Computed values

| crystal | system | theory | remark | thermodynamic energy threshold E_thr at 0 K [eV] |
|---|---|---|---|---|
| dissociative attachment of a free electron to AlF3 (gas phase, products AlF2⁻ and F) | - | PBE0-D3(BJ)//ωB97X-D3(BJ) | not checked against measurements | 4.46 |
| gas-phase ion-pair formation e⁻ + Si(vinyl)Cl3 → SiCl3⁻ + C2H3⁺ + e⁻ | - | ωB97M-V//ωB97X-D3(BJ) | not checked against measurements | 9.78 |
| gas-phase dissociative ionization e⁻ + Ni(CO)2(thf) → Ni(CO)2⁺ + THF + 2 e⁻ | thf: tetrahydrofuran | ωB97M-V//ωB97X-D3(BJ) | not checked against measurements; the double hybrid and the other functionals disagree | 7.94 |
| gas-phase dissociative electron attachment e⁻ + TiCpMe3 → TiCpMe2⁻ + CH3 | - | ωB97M-V//ωB97X-D3(BJ) | not checked against measurements | 1.65 |
| gas-phase ion-pair formation e⁻ + GeH3(NHtBu) → GeH3⁻ + NHtBu⁺ (rearranged) + e⁻ | - | PBE0-D3(BJ)//ωB97X-D3(BJ) | not checked against measurements | 6.54 |
| the gas-phase dissociative electron attachment e⁻ + BMe2(OCH2CF3) → BMe(OCH2CF3)⁻ + CH3 | - | PBE0-D3(BJ)//ωB97X-D3(BJ) | not checked against measurements | 3.91 |
| gas-phase ion-pair formation e⁻ + Te(OMe) → Te⁻ + OCH3⁺ (rearranged) + e⁻ | - | CCSD(T)//ωB97X-D3(BJ) | not checked against measurements | 7.41 |
| Cl-atom loss on electron ionization of gaseous WF2Cl2 (products: WF2Cl⁺ + Cl + 2 e⁻) | - | B2GP-PLYP-D3(BJ)//ωB97X-D3(BJ) | not checked against measurements; a ground state's spin is unsure | 12.09 |
| reaction SiCl3(OAc)(g) + e⁻ → SiCl3(g) + OAc⁻(g) | - | r²SCAN-D4//ωB97X-D3(BJ) | not checked against measurements | 1.60 |
| gas-phase dissociative ionization e⁻ + AlMe(NH2) → Al(NH2)⁺ + CH3 + 2 e⁻ | - | B2GP-PLYP-D3(BJ)//ωB97X-D3(BJ) | not checked against measurements | 9.98 |
| gas-phase dissociative electron attachment e⁻ + SnMeI3 → SnI3⁻ + CH3 | - | CCSD(T)//ωB97X-D3(BJ) | not checked against measurements | -1.26 |
| reaction As(NH2)3(g) + e⁻ → As(NH2)2(g) + NH2⁻(g) | - | B2GP-PLYP-D3(BJ)//ωB97X-D3(BJ) | not checked against measurements | 2.31 |
| gas-phase dissociative ionization e⁻ + SiMe2(NC4H8) → SiMe2 + NC4H8⁺ (rearranged) + 2 e⁻ | ligand: pyrrolidino | CCSD(T)//ωB97X-D3(BJ) | not checked against measurements | 8.11 |
| the gas-phase dissociative ionization e⁻ + OsOF2 → OsF2 + O⁺ + 2 e⁻ | - | PBE0-D3(BJ)//ωB97X-D3(BJ) | not checked against measurements | 19.22 |
| gas-phase dissociative ionization e⁻ + InCl3(py) → InCl3 + pyridine⁺ + 2 e⁻ | py: pyridine | PBE0-D3(BJ)//ωB97X-D3(BJ) | not checked against measurements | 10.34 |
| gas-phase dissociative ionization e⁻ + NC4H8 → C4H7N⁺ (SMILES C1=NCCC1) + H + 2 e⁻ | parent molecule: the neutral radical of the pyrrolidino ligand | ωB97M-V//ωB97X-D3(BJ) | not checked against measurements | 10.40 |
| the gas-phase dissociative ionization e⁻ + GeCl(OEt) → GeCl⁺ + OEt + 2 e⁻ | - | B2GP-PLYP-D3(BJ)//ωB97X-D3(BJ) | not checked against measurements; a structure keeps a stray imaginary mode | 11.34 |
| dissociative attachment of a free electron to ReOF (gas phase, products ReO⁻ and F) | - | ωB97M-V//ωB97X-D3(BJ) | not checked against measurements | 4.28 |
| the gas-phase dissociative electron attachment e⁻ + MoBr2(CO) → MoBr(CO)⁻ + Br | - | ωB97M-V//ωB97X-D3(BJ) | not checked against measurements | 1.56 |
| reaction PtO(OH)(g) + e⁻ → PtO⁺(g) + OH⁻(g) + e⁻ | - | ωB97M-V//ωB97X-D3(BJ) | not checked against measurements | 11.29 |
| gas-phase dissociative electron attachment e⁻ + Me2NNH2 → (CH3)2NNH⁻ + H | parent molecule: 1,1-dimethylhydrazine | ωB97M-V//ωB97X-D3(BJ) | not checked against measurements | 3.42 |
| dissociative electron ionisation of isolated TiF(OH)2 (products: TiF(OH), OH⁺, 2 e⁻) | - | B2GP-PLYP-D3(BJ)//ωB97X-D3(BJ) | not checked against measurements | 18.06 |
| gas-phase dissociative electron attachment e⁻ + SH(OEt) → SH + OEt⁻ | - | r²SCAN-D4//ωB97X-D3(BJ) | not checked against measurements | 0.80 |
| gas-phase DEA reaction SO2F2 + e⁻ → SO2F + F⁻ | - | ωB97M-V//ωB97X-D3(BJ) | not checked against measurements | 1.18 |
| gas-phase dissociative electron attachment e⁻ + Se(NMe2)2 → Se(NMe2)⁻ + NMe2 | - | CCSD(T)//ωB97X-D3(BJ) | not checked against measurements | 0.41 |
| the gas-phase ion-pair formation e⁻ + CuH(acac) → CuH⁺ + acac⁻ + e⁻ | acac: acetylacetonato | ωB97M-V//ωB97X-D3(BJ) | not checked against measurements | 9.18 |
| gas-phase dissociative ionization e⁻ + ZnCl(OEt) → ZnCl + OEt⁺ (rearranged) + 2 e⁻ | - | ωB97M-V//ωB97X-D3(BJ) | not checked against measurements | 9.73 |
| dissociative attachment of a free electron to SiHClBr2 (gas phase, products SiClBr2⁻ and H) | - | CCSD(T)//ωB97X-D3(BJ) | not checked against measurements | 0.75 |
| gas-phase dissociative ionization e⁻ + GaCl(NMe3) → Ga(NMe3) + Cl⁺ + 2 e⁻ | - | r²SCAN-D4//ωB97X-D3(BJ) | not checked against measurements | 17.85 |
| H-atom loss on electron ionization of gaseous YHCl2 (products: YCl2⁺ + H + 2 e⁻) | - | r²SCAN-D4//ωB97X-D3(BJ) | not checked against measurements | 9.45 |
| dissociative attachment of a free electron to WHCl4 (gas phase, products WCl4⁻ and H) | - | r²SCAN-D4//ωB97X-D3(BJ) | not checked against measurements | -0.03 |
| gas-phase ion-pair formation e⁻ + SiH(NEt2)2 → Si(NEt2)2⁺ + H⁻ + e⁻ | - | B2GP-PLYP-D3(BJ)//ωB97X-D3(BJ) | not checked against measurements | 8.40 |